We ran B2GP-PLYP-D3(BJ)//ωB97X-D3(BJ) on gaseous MoOCl(NH2) (name: amidochlorooxomolybdenum) (remark: the singlet is spin-contaminated, so the true gap may differ much; a ground state's spin is unsure) and found that its singlet–triplet electronic energy gap (ES − ET) is 0.13 eV. We ran rev-vdW-DF2 on the surface reaction Si(CH3)(OC(CF3)(CHC(CF3)(O)))(ads) → SiOC(CF3)(CHC(CF3)(O))(ads) + CH3(ads) on Cu(111) (remark: not checked against measurements) and found that its reaction energy for separately adsorbed reactants and products is 1.26 eV. We ran RPBE//rev-vdW-DF2 on the reaction Ir(EtCp)(cod)(g) + AlCl3(g) + 6 H2(g) → IrAl(s) + 15/2 C2H4(g) + 3 HCl(g) (cod: 1,5-cyclooctadiene) (remark: this method missed its lab check, putting depositions too far uphill) and found that its electronic contribution to the reaction energy is 1.56 eV, its reaction Gibbs energy at 200 °C with all gaseous species at partial pressures of 1 bar is -1.07 eV, its reaction Gibbs energy at 300 °C with all gaseous species at partial pressures of 1 bar is -1.69 eV and its reaction Gibbs energy at 400 °C with all gaseous species at partial pressures of 1 bar is -2.29 eV. We ran harmonic transition-state theory on r2SCAN+rVV10//rev-vdW-DF2 on the dissociation of an adsorbed C6 chain into CCCCC* and C* on the Ir(111) surface (chain-C6: a chain of bare carbon atoms) (remark: the same calculation in rev-vdW-DF2 missed its lab check on barriers) and found that its log10(kf/s⁻¹) at 200 °C is -1.5, its log10(kf/s⁻¹) at 300 °C is 1.1, its log10(kf/s⁻¹) at 400 °C is 2.9 and its 300 °C reverse rate constant per site at unit coverages, log10(k/s⁻¹) is -0.8.